transition-state theory on HSE06-D3(BJ)//r2SCAN+rVV10 predicts that the etch step (*O)2SiF2 + Cl2(g) → (*O)SiClF2 + *OCl (Cl2 breaking the Si-O back bond; once the site has reacted with 1 HF) on α-cristobalite SiO2(101) with 4.9 F per nm² (1.63 nm² cell) (remark: r2SCAN+rVV10 missed its lab check on barriers; a higher saddle may lie on the way; a lower path may exist) has a log10 of the forward rate per vacant site (s⁻¹) from the gas at a reactant partial pressure of 1 Torr and 25 °C of -44.4, a log10 of the forward rate per vacant site (s⁻¹) from the gas at a reactant partial pressure of 1 Torr and 250 °C of -24.5, a log10 of the forward rate per vacant site (s⁻¹) from the gas at a reactant partial pressure of 1 Torr and 600 °C of -13.7, a log10 k (k in s⁻¹, reaction from the adsorbed state, 25 °C) of -38.9, a log10 k (k in s⁻¹, reaction from the adsorbed state, 250 °C) of -17.4 and a log10 k (k in s⁻¹, reaction from the adsorbed state, 600 °C) of -6.0.